Simulation summary

Crystal; Space group; System; Theory; Remark; Result; lab value
orthorhombic Ni7Ge4(001) surface; Imm2, #44; no spin; r2SCAN meta-GGA; -; E_surf 1.59 J/m^2; -
ZnBe3Te4; I-42m; -; r2SCAN meta-GGA; -; "mass per unit volume 5.21 g/cc; energy relative to competing phases 10 meV atom⁻¹; E_coh 3.22 eV per atom"; -
hexagonal ScGaO3; P63cm, #185; -; GW (G0W0@r2SCAN); -; computed VBM–CBM gap 5.52 eV; -
orthorhombic Sr6Ni; Cmcm, #63; -; r2SCAN meta-GGA; -; mean atomic volume 48.0 Å3/atom; -
tetragonal NaNi4H8; I-4m2, #119; -; r2SCAN meta-GGA; the crystal is unstable; ΔE for H2 release -3.12 eV per molecule; -
Au7Tl2; R-3m; (11-20) surface; r2SCAN meta-GGA; -; E_surf 0.58 J/m^2; -
α-TeO2; -; -; r2SCAN+rVV10; -; "mass per unit volume 6.06 g/cc; energy relative to competing phases -64 meV atom⁻¹; E_coh 3.85 eV per atom"; density = 6 g/cm³ (paratellurite, 293 K), cohesive energy = 3.57 eV per atom (heats of formation)
monoclinic Zr2Mo2C3(201) surface; C2/m, #12; -; r2SCAN meta-GGA; -; E_surf 2.30 J/m^2; -
orthorhombic Ta3Nb2B6(001) surface; Amm2, #38; -; r2SCAN meta-GGA; -; E_surf 3.67 J/m^2; -
monoclinic Fe13Ge2(20-1) surface; C2/m, #12; -; r2SCAN meta-GGA; -; E_surf 2.32 J/m^2; -
orthorhombic Y3RhGe2; Pnma, #62; -; r2SCAN meta-GGA; -; mean atomic volume 23.1 Å3/atom; -
orthorhombic ZnAlSbTe; Pmm2, #25; -; AFQMC on cohesion (with the RPA's size correction); -; "AFQMC atomization energy per atom 2.93 eV per atom; ratio of the correlation contribution to the total cohesive energy 47.8 %"; -